DFT results

Cr3Rh4Ir in I4/mmm by r²SCAN + spin-orbit coupling → orbital moments (spins along c, Rh) 0.018 μB, orbital moments (spins along c, Ir) 0.138 μB, orbital moments (spins along a, Ir) 0.119 μB
MgSiN$_{2}$(010) covered by ZrSi$_{2}$(010) by r²SCAN+rVV10 (remark: this method failed a lab check: work of separation) → work of separation 2.52 J/m²
V-Cr-Al compound VCrAl in P3m1 by r²SCAN + spin-orbit coupling → orbital moments (spins along c, Cr) -0.008 μB, orbital moments (spins along a, Cr) -0.011 μB
ordered WSe$_{0.5}$S$_{1.5}$ in Pm, S-site F, site 1b at -0.0 0.5 0.75 by hybrid DFT (HSE06) → transition level above valence band (+1/0) 0.76 eV, transition level below conduction band (+1/0) 0.78 eV, transition level above valence band (0/-1) 1.36 eV, transition level below conduction band (0/-1) 0.18 eV
PdPtSb$_{6}$ (palladium platinum antimonide) in C2/m by r²SCAN+rVV10 → field gradient's asymmetry (Pd) 0.35, field gradient Vzz (Pt) -1.70 ×10²¹ V/m², field gradient's asymmetry (Pt) 0.90
Ir-Au-In compound Ir$_{2}$AuIn$_{4}$ in R$\bar{3}$m, 193Ir Mössbauer spectrum by DFT (r2SCAN) → quadrupole splitting (Ir) -3.32 mm/s, field gradient Vzz (Ir) -21.6 ×10²¹ V/m², field gradient's asymmetry (Ir) 0.00
Y-Cu-Au-Ga compound Y$_{2}$Cu$_{3}$AuGa$_{4}$ in P$\bar{4}$m2, 197Au Mössbauer spectrum by DFT (r2SCAN) → quadrupole splitting (Au) -0.77 mm/s, field gradient Vzz (Au) -7.23 ×10²¹ V/m², field gradient's asymmetry (Au) 0.00
Sc-Pt-Al compound ScPt$_{2}$Al in Pmmm by DFT (r2SCAN) → field gradient Vzz (Pt) 11.6 ×10²¹ V/m², field gradient's asymmetry (Pt) 0.99
BaCu$_{4}$As$_{2}$ (barium copper arsenide) in R$\bar{3}$m, electrons as charge carriers by r²SCAN + spin-orbit coupling (remark: The undoped crystal's own electrons and holes change the coefficient by 10 μV/K or more up to 10²¹ per cm³ at 300 K, up to 10²¹ at 600 K and up to 10²¹ at 900 K, and the second set's often at heavier doping and lower temperature too. Those values hang on the overlap, and on giving electrons and holes the same relaxation time. r2SCAN can close a real gap) → Seebeck coefficient at 600 K (doping 1e+18 per cm³) -5 μV/K, Seebeck coefficient at 600 K (doping 1e+19 per cm³) -5 μV/K, Seebeck coefficient at 600 K (doping 1e+20 per cm³) -6 μV/K
BaGe$_{4}$O$_{9}$ in P321, Ba-site La, in the growth that favours it most by r²SCAN with HSE06 band edges (remark: further charges may be stable; The perfect crystal gains by a distortion that a defect or a carrier set off in another calculation, so it is probably unstable at 0 K, and these numbers are for the undistorted form) → formation energy with Fermi level in mid gap -0.02 eV
BiGeTeO$_{6}$ in P$\bar{3}$1c by DFT (r2SCAN) → net moment 0.00 μB per atom
CaLa2Ru in C2/m by DFT (r2SCAN) → plasma frequency 1.76 eV, rms Fermi velocity 2.48 ×10⁵ m/s, resistivity times mean free path 42.7 ×10⁻¹⁶ Ω m², lowest plasma frequency 1.60 eV, highest plasma frequency 1.85 eV, resistivity times mean free path along best axis 39.5 ×10⁻¹⁶ Ω m²
ordered BaTe$_{0.2}$Se$_{0.8}$ in Immm, p-type conduction by r²SCAN + spin-orbit coupling → highest power factor over relaxation time (with a coefficient of at least 100 microvolt per K, 300 K) 8.1 ×10¹⁰ W/(m K² s)
La2ZnTiO6 in P21/c, Nb on Ti's site, in the growth that favours it most by r²SCAN with HSE06 band edges (remark: further charges may be stable) → formation energy with Fermi level at valence band top (charge +1) -2.71 eV, formation energy with Fermi level at valence band top (charge 0) 1.33 eV, formation energy with Fermi level at valence band top (charge -1) 6.96 eV
K$_{8}$I$_{3}$Cl$_{4}$ in C2/m by r²SCAN+rVV10 → energy above hull 69 meV/atom, cohesive energy 2.96 eV/atom, density 2.37 g/cm³, formation energy with spin-orbit coupling -1.823 eV/atom
Ce$_{3}$Ru$_{2}$Au$_{2}$Si$_{4}$ (cerium ruthenium gold silicide) in Immm, 197Au Mössbauer spectrum by DFT (r2SCAN) → quadrupole splitting (Au) 4.11 mm/s, field gradient Vzz (Au) 38.6 ×10²¹ V/m², field gradient's asymmetry (Au) 0.15
Ba-Ir-Au-Bi compound BaIrAuBi$_{2}$ in P2$_{1}$/m by r²SCAN+rVV10 → quadrupole coupling size (Ir) 124 MHz, highest NQR line (Ir) 62.5 MHz, field gradient Vzz (Au) -5.04 ×10²¹ V/m², field gradient's asymmetry (Au) 0.26, quadrupole coupling size (Au) 66.7 MHz, highest NQR line (Au) 33.7 MHz
CaInBr$_{3}$ (calcium indium bromide) in Cmcm, p-type conduction by HSE06 + spin-orbit coupling → highest power factor over relaxation time (900 K) 19 ×10¹⁰ W/(m K² s)
ZnIn$_{2}$F$_{4}$ (zinc indium fluoride) in P2$_{1}$/m by r²SCAN+rVV10 shifted to the HSE06 gap → direct absorption at 589 nm 7.8 per μm
La2MgFeO6 in C2/m by r²SCAN+U → hole mass (at 19° from [101]) 3.7 m_e, hole mass (at 16° from [10−1]) 11 m_e
trigonal BaSi$_{2}$ in P$\bar{3}$m1 by HSE06 + spin-orbit coupling → undoped conductivity over relaxation time (a, 300 K) 260 ×10¹⁸ per Ω m s, undoped conductivity over relaxation time (a, 600 K) 260 ×10¹⁸ per Ω m s, undoped conductivity over relaxation time (a, 900 K) 270 ×10¹⁸ per Ω m s, undoped conductivity over relaxation time (c, 300 K) 180 ×10¹⁸ per Ω m s, undoped conductivity over relaxation time (c, 600 K) 180 ×10¹⁸ per Ω m s, undoped conductivity over relaxation time (c, 900 K) 180 ×10¹⁸ per Ω m s
Ca$_{3}$CuIrO$_{6}$ (calcium copper iridium oxide) in C2/c by DFT (r2SCAN) → sizes of spin moments (with spin-orbit coupling, Ir) 0.25 μB, net spin moment (with spin-orbit coupling) 0.42 μB per formula unit
LaY2Sb in Cmcm, 121Sb Mössbauer spectrum by r²SCAN+rVV10 → quadrupole coupling (Sb) 2.81 mm/s, field gradient Vzz (Sb) -6.41 ×10²¹ V/m², field gradient's asymmetry (Sb) 0.21
monoclinic NbAlO$_{4}$ in C2/m, Nb-site Ti by r²SCAN with HSE06 band edges → transition level above valence band (0/-1) 1.33 eV, transition level below conduction band (0/-1) 3.78 eV